| Crystal | Functional | Remark | Result |
|---|---|---|---|
| P-6m2 ZrTe(10-10) on I4/mmm Ca4Bi2O(001) | r2SCAN+rVV10 | this method failed a lab check: work of separation | ideal work of separation 0.41 J m⁻² |
| film of tetragonal TiAlN₂(001) [rock salt (100)] on hexagonal InN(11-20) | r2SCAN+rVV10 | - | d_min (film–substrate) 1.88 Å; interface dipole (ID) -2.66 eV |